When tetragonal Ga2AlN3 (I-4m2, #119) is calculated with TASK, the reciprocal of the direction-averaged inverse hole effective mass is 0.495 m_e.
We ran GFN1-xTB (tight binding) on 3C-silicon carbide (F-43m, #216) (-1% uniaxial strain parallel to [001]) and found that its reciprocal of the direction-averaged inverse hole effective mass is 0.726 m_e, its strain energy is 0.860 meV atom⁻¹ and its uniaxial stress σ (positive in tension) is -2.429 GPa. In the lab, unstrained SiC (3C, F-43m) shows a hole mass of 0.45 m_e.
We ran DFT-PBEsol on trigonal InGaAlP3 (P3m1, #156) (uniaxial strain ∥ [0001]: +2.4%, transverse dimensions constant) and found that its reciprocal of the direction-averaged inverse hole effective mass is 0.227 m_e, its strain energy is 5.857 meV atom⁻¹ and its uniaxial stress σ (positive in tension) is 3.604 GPa.
We ran rev-vdW-DF2 on cuprite cuprous oxide and found that its reciprocal of the direction-averaged inverse hole effective mass is 0.400 m_e. As measured, it has a hole mass of 0.58 m_e (cyclotron resonance).
When KNa2CuO2 (I4mm) is calculated with DFT (r2SCAN) (remark: doubtful), the reciprocal of the direction-averaged inverse hole effective mass is 2.977 m_e.
We ran rev-vdW-DF2 on SrMg2Sb2 (P-3m1) (on the lattice of CaMg2Sb2) and found that its reciprocal of the direction-averaged inverse hole effective mass is 0.201 m_e.
When defect chalcopyrite cadmium aluminum selenide is calculated with PBEsol+D3 (remark: doubtful), the reciprocal of the direction-averaged inverse hole effective mass is 0.406 m_e.
We ran DFT-PBE on tetragonal CdZnTe2 (P-4m2, #115) and found that its reciprocal of the direction-averaged inverse hole effective mass is 0.171 m_e.
We ran GLLB-SC on Li3Sb (Fm-3m) (+1.6% uniaxial strain along [110]) and found that its reciprocal of the direction-averaged inverse hole effective mass is 0.314 m_e.
When Al2GaN3 (I4/mmm) (on the lattice of Sc2GaN3) is calculated with DFT-PBEsol, the reciprocal of the direction-averaged inverse hole effective mass is 0.746 m_e.
When HfPtSi (F-43m) (+2.4% biaxial strain in the (001) plane, other dimensions held) is calculated with AM05+SOC, the reciprocal of the direction-averaged inverse hole effective mass is 0.393 m_e, the strain energy is 23.94 meV atom⁻¹ and the mean biaxial stress (tension positive) is 8.390 GPa.
When vacancy-ordered double perovskite Cs2SnCl6 (Fm-3m) (at 3 GPa) is calculated with GLLB-SC (remark: doubtful), the reciprocal of the direction-averaged inverse hole effective mass is 1.397 m_e.
We ran DFT-PBEsol on zinc-blende SiGe (biaxial ε_∥ = -1%, (001) plane) and found that its reciprocal of the direction-averaged inverse hole effective mass is 0.149 m_e, its G_Hill is 57.91 GPa, its aggregate Young's modulus Y (VRH) is 141.8 GPa, its strain energy is 2.072 meV atom⁻¹ and its mean biaxial stress (tension positive) is -1.534 GPa.
When rhombohedral NaAsCO (R3m, #160) is calculated with DFT (LDA) (remark: doubtful), the reciprocal of the direction-averaged inverse hole effective mass is 1.170 m_e.
We ran MS2 on CdPbS2 (P-4m2) (on the lattice of CdHgS2) and found that its reciprocal of the direction-averaged inverse hole effective mass is 0.657 m_e.
When AlBPSb (P3m1) is calculated with DFT-PBEsol, the reciprocal of the direction-averaged inverse hole effective mass is 0.276 m_e, the G_Hill is 58.71 GPa, the aggregate Young's modulus Y (VRH) is 144.9 GPa, the C11 is 181.7 GPa and the C12 is 49.05 GPa.
When O3-sodium cobalt oxide (R-3m, #166) (biaxial ε_∥ = +1%, (0001) plane) is calculated with LDA (VWN) (remark: doubtful), the reciprocal of the direction-averaged inverse hole effective mass is 3.497 m_e.
When rhombohedral NaNCO (R3m, #160) ((0001) biaxial strain, ε_∥ = +2%, ε_⊥ = 0) is calculated with GLLB-SC, the reciprocal of the direction-averaged inverse hole effective mass is 2.978 m_e.
When tetragonal BAlP2 (P-4m2, #115) is calculated with GLLB-SC, the reciprocal of the direction-averaged inverse hole effective mass is 0.343 m_e.
When tetragonal ScInN2 (P-4m2, #115) (biaxial ε_∥ = -0.5%, (001) plane) is calculated with DFT-PBE, the reciprocal of the direction-averaged inverse hole effective mass is 1.136 m_e, the strain energy is 0.351 meV atom⁻¹ and the mean biaxial stress (tension positive) is -0.660 GPa.
When antifluorite Rb2S (Fm-3m) (at 4 GPa) is calculated with r2SCAN+rVV10, the reciprocal of the direction-averaged inverse hole effective mass is 2.192 m_e.
We ran DFT-PBEsol on tetragonal SrMoSe4 (I41/a, #88) (remark: doubtful: the gap is so narrow that the bands may be inverted) and found that its reciprocal of the direction-averaged inverse hole effective mass is 0.811 m_e.
We ran WC on wurtzite zinc oxide (P63mc, #186) (biaxial ε_∥ = +1.2%, (0001) plane) and found that its reciprocal of the direction-averaged inverse hole effective mass is 0.399 m_e, its strain energy is 2.001 meV atom⁻¹ and its mean biaxial stress (tension positive) is 2.038 GPa. Experiment gives unstrained ZnO (wurtzite, P63mc) a hole mass of 0.59 m_e (single value).
When tetragonal Ca2ZnAs2 (I4/mmm, #139) is calculated with DFT (r2SCAN), the reciprocal of the direction-averaged inverse hole effective mass is 0.375 m_e.